DFT results

Compound, Space group, Method, Mean distance d_avg of the 12 nearest atoms from the Zn site [angstrom]
monoclinic Zr₃TiZnAl₃, "Pm, no. 6", GGA-PBE, 2.960